Computed values

interstitial Cl near the interface of SiO2 on Si3N4, 2.5 Å into the amorphous SiO2 from interface 2, bonded to 1 N at charge +1, bonded to 1 Si at charge -1 / DFT-HSE06 (remark: one site in one model; its depth differs with its charge; this method missed its lab check; includes rebonding) / vertical level above valence band of amorphous Si3N4 (charge +1 to 0): 3.62 eV / relaxation energy after the vertical transition (charge +1 to 0): 3.26 eV / mass-weighted displacement ΔQ between the charge states (+1/0): 7.8 amu^½ Å
an N vacancy near the interface of amorphous Al2O3 on amorphous Si3N4, 4.1 Å into the amorphous Si3N4 from interface 2, at a site bonded to 2 Si / DFT-HSE06 (remark: one site in one model; a metastable level; the glass itself may hold the carrier; its rebonding leaves an atom further out short of a bond; this method missed its lab check) / vertical level above valence band of amorphous Si3N4 (charge +2 to +1): 1.51 eV / relaxation energy after the vertical transition (charge +2 to +1): 1.47 eV / mass-weighted displacement ΔQ between the charge states (+2/+1): 3.0 amu^½ Å